Relaxed structures from a DFT study of the aqueous cleavage of the Ti-O bond of Ti(OH)3-OSi(OH)3 (a cluster model of a silicate of Ti) by H3PO4; 3 further explicit waters

They can include metastable forms and fragments. Learned potentials proposed many of the starting structures.

An intermediate (15 H, 14 O, 1 P, 1 Si and 1 Ti atoms, singlet), relaxed in B3LYP-D4 in a continuum of water:
32
pbc="F F F"
O 0.101 2.963 2.266
Si 1.005 2.428 1.031
O 2.181 1.377 1.429
O 1.648 3.78 0.387
O -0.004 1.627 -0.038
Ti 0.408 0.059 -1.359
O -0.779 0.654 -2.579
O 0.908 -1.647 -2.469
O 1.98 0.844 -1.8
O -0.411 -1.103 2.214
P -0.026 -1.505 0.83
O 0.063 -3.087 0.81
O 1.306 -0.888 0.293
O -0.96 -1.03 -0.328
O 0.151 -4.072 -1.681
O -2.497 1.895 0.429
O -1.74 1.098 2.908
H -0.576 2.337 2.635
H 2.015 0.443 1.144
H 2.372 3.69 -0.251
H -1.716 0.432 -2.697
H 0.868 -1.566 -3.435
H -1.277 0.238 2.705
H -2.476 1.58 1.366
H 0.13 -3.495 -0.097
H 0.58 -2.558 -2.231
H 0.794 -4.774 -1.874
H -0.706 -4.406 -1.993
H -3.008 1.23 -0.058
H 2.862 0.717 -1.418
H -1.021 1.753 0.095
H -2.176 0.988 3.766

An intermediate (15 H, 14 O, 1 P, 1 Si and 1 Ti atoms, singlet), relaxed in B3LYP-D4 in a continuum of water:
32
pbc="F F F"
O -1.387 -2.332 -1.813
Si -1.41 -2.65 -0.214
O -2.772 -2.115 0.517
O -1.378 -4.289 -0.161
O -0.116 -2.008 0.549
Ti 0.979 -0.566 0.791
O 2.408 -1.358 1.636
O 2.218 1.226 0.808
O 0.048 0.112 2.265
O -1.774 0.272 -2.31
P -1.026 1.186 -1.394
O -0.366 2.349 -2.236
O -1.987 1.954 -0.393
O 0.065 0.508 -0.574
O 1.768 3.294 -0.943
O -2.527 0.363 1.637
O 2.144 -1.059 -1.048
H -1.532 -1.382 -2.069
H -2.748 -1.224 0.948
H -1.37 -4.716 0.708
H 3.339 -1.291 1.376
H 2.074 1.955 0.155
H 0.451 0.837 2.768
H -3.11 0.643 2.359
H 0.413 2.779 -1.78
H 3.174 1.138 0.939
H 2.52 3.468 -1.532
H 1.624 4.127 -0.462
H -2.282 1.394 0.39
H -1.605 0.306 2.013
H 1.618 -0.979 -1.86
H 2.544 -1.943 -1.072

An intermediate (15 H, 14 O, 1 P, 1 Si and 1 Ti atoms, singlet), relaxed in B3LYP-D4 in a continuum of water:
32
pbc="F F F"
O -1.21 -2.191 -2.098
Si -1.246 -2.677 -0.541
O -2.646 -2.284 0.21
O -1.136 -4.308 -0.67
O -0.001 -2.063 0.321
Ti 1.066 -0.614 0.65
O 2.529 -1.415 1.428
O 2.276 1.19 0.716
O 0.142 -0.07 2.18
O -1.699 0.445 -2.399
P -1.013 1.256 -1.349
O -0.422 2.57 -2.001
O -2.012 1.814 -0.253
O 0.118 0.522 -0.637
O 1.323 3.583 -0.237
O -2.459 0.034 1.627
O 2.215 -0.981 -1.234
H -1.395 -1.23 -2.271
H -2.651 -1.462 0.761
H -1.144 -4.833 0.144
H 3.446 -1.331 1.126
H 2.861 1.347 1.472
H 0.508 0.651 2.718
H -3.045 0.245 2.369
H 0.216 3.044 -1.396
H 1.916 2.064 0.424
H 0.901 4.147 0.432
H 2.041 4.122 -0.607
H -2.258 1.154 0.468
H -1.529 0.005 1.987
H 1.671 -0.881 -2.032
H 2.637 -1.853 -1.306

An intermediate (15 H, 14 O, 1 P, 1 Si and 1 Ti atoms, singlet), relaxed in B3LYP-D4 in a continuum of water:
32
pbc="F F F"
O 2.091 -1.533 1.769
Si 1.689 -0.025 1.32
O 0.735 0.698 2.456
O 3.027 0.867 1.011
O 0.788 0.061 -0.024
Ti -1.756 0.476 -0.525
O -3.295 0.923 -0.851
O -1.264 -0.645 -2.031
O -1.573 1.498 1.386
O -0.244 -2.84 1.727
P -1.282 -2.564 0.694
O -2.474 -3.589 0.978
O -0.764 -2.879 -0.769
O -1.87 -1.146 0.654
O 1.627 3.033 -0.466
O 1.377 -0.415 -2.538
O -0.753 2.154 -1.288
H 1.298 -2.137 1.8
H 0.157 2.428 -0.962
H 3.699 1.016 1.694
H -0.749 1.27 1.892
H -1.914 -0.736 -2.744
H 0.775 0.41 3.381
H 1.777 -1.278 -2.722
H -3.233 -3.499 0.376
H -0.93 -2.098 -1.394
H 2.239 2.397 -0.047
H 2.129 3.423 -1.198
H 0.399 -0.563 -2.58
H -1.611 2.466 1.342
H 1.173 -0.136 -0.925
H -1.269 2.965 -1.416

An intermediate (15 H, 14 O, 1 P, 1 Si and 1 Ti atoms, singlet), relaxed in B3LYP-D4 in a continuum of water:
32
pbc="F F F"
O -0.514 2.212 -2.214
Si -0.094 0.704 -2.649
O -0.788 0.425 -4.104
O 1.51 0.474 -2.773
O -0.604 -0.441 -1.558
Ti 0.531 -1.284 0.227
O 1.304 -1.686 1.871
O -0.279 -2.866 -0.126
O 1.992 -1.43 -0.93
O 0.457 3.12 0.125
P 0.628 2.004 1.097
O 1.76 2.346 2.129
O -0.714 1.75 1.949
O 0.907 0.632 0.498
O -3.14 -0.95 -0.919
O 2.396 0.223 3.458
O -1.38 -0.806 1.204
H -0.162 2.586 -1.363
H -1.545 0.965 -4.376
H 1.871 -0.216 -2.158
H 1.122 -2.544 2.285
H -1.209 -3.138 -0.102
H 2.138 -2.277 -1.381
H -2.155 -0.878 0.602
H 2.052 1.54 2.69
H -1.145 2.546 2.305
H -3.534 -1.788 -1.209
H -3.82 -0.274 -1.071
H 3.354 0.072 3.494
H 2.032 -0.515 2.9
H -1.395 0.106 1.564
H -1.579 -0.61 -1.465

The products' complex (15 H, 14 O, 1 P, 1 Si and 1 Ti atoms, singlet), relaxed in B3LYP-D4 in a continuum of water:
32
pbc="F F F"
O 0.853 0.653 2.818
Si 0.755 -0.953 2.601
O 1.414 -1.439 1.192
O 1.448 -1.688 3.888
O -0.796 -1.532 2.601
Ti 0.455 1.615 -0.832
O 1.893 0.442 -0.569
O 0.458 2.455 0.83
O 1.246 2.882 -1.856
O -1.626 -1.609 -1.602
P -2.076 -0.481 -0.586
O -0.806 0.285 -0.172
O -2.614 -1.196 0.711
O -3.119 0.372 -1.221
O 0.151 -3.173 -0.535
O 0.084 0.549 -2.808
O -1.448 2.557 -1.452
H 0.683 1.306 2.09
H 1.66 -0.733 0.52
H 2.341 -1.422 4.155
H 2.803 0.713 -0.766
H 0.945 3.284 0.955
H 1.003 3.316 -2.688
H -0.927 -2.248 -1.224
H -1.922 -1.355 1.42
H -1.274 -1.542 3.445
H 0.638 -2.604 0.11
H 0.822 -3.482 -1.163
H -0.289 -0.349 -2.732
H 0.887 0.457 -3.345
H -1.439 3.003 -2.313
H -2.203 1.917 -1.472

The reactants' complex (15 H, 14 O, 1 P, 1 Si and 1 Ti atoms, singlet), relaxed in B3LYP-D4 in a continuum of water:
32
pbc="F F F"
O -0.756 2.121 2.438
Si -1.13 1.872 0.877
O -2.338 0.769 0.687
O -1.634 3.319 0.313
O 0.169 1.328 0.046
Ti 1.242 0.283 -0.959
O -0.006 0.561 -2.699
O 2.422 1.497 -1.6
O 2.282 -0.544 0.359
O -0.18 -0.21 3.545
P -0.243 -1.483 2.75
O -0.7 -2.705 3.68
O -1.188 -1.495 1.566
O 1.205 -1.947 2.288
O 2.092 -1.187 -2.375
O -0.102 -1.35 -0.785
O -2.571 0.335 -2.072
H -0.52 1.286 2.935
H -2.083 -0.128 1.035
H -1.766 3.427 -0.641
H -0.991 0.501 -2.508
H 3.122 1.328 -2.251
H -0.274 -2.721 4.554
H 1.631 -1.384 1.566
H 0.138 1.405 -3.156
H 0.229 -2.209 -1.089
H 1.988 -0.972 -3.316
H 3.032 -1.391 -2.245
H -0.526 -1.487 0.121
H -3.151 1.02 -2.439
H 3.214 -0.3 0.473
H -2.605 0.462 -1.096

The reactants' complex (15 H, 14 O, 1 P, 1 Si and 1 Ti atoms, singlet), relaxed in B3LYP-D4 in a continuum of water:
32
pbc="F F F"
O -2.46 0.67 -0.286
Si -1.551 1.119 0.989
O -1.267 2.735 0.782
O -2.36 0.874 2.374
O -0.124 0.327 1.014
Ti 0.959 -1.096 0.708
O -0.146 -2.425 1.351
O 2.284 0.074 -0.443
O 2.16 -1.022 2.091
O -0.76 0.862 -2.366
P 0.089 2.11 -2.465
O 1.488 2.004 -1.933
O 0.216 2.59 -3.985
O -0.69 3.34 -1.809
O -2.081 -1.675 3.167
O 2.233 -2.671 -0.157
O 0.111 -1.367 -1.268
H 1.94 0.821 -1.043
H -0.681 3.191 1.407
H -2.302 -0.049 2.749
H 0.038 -3.374 1.266
H 2.953 -0.414 -0.948
H 2.936 -0.441 2.055
H 2.613 -3.3 0.477
H -1.98 0.714 -1.153
H -0.912 3.208 -0.849
H -1.379 -2.01 2.557
H -1.704 -1.764 4.056
H -0.627 2.63 -4.468
H 1.844 -3.202 -0.871
H -0.165 -0.523 -1.739
H -0.676 -1.935 -1.261
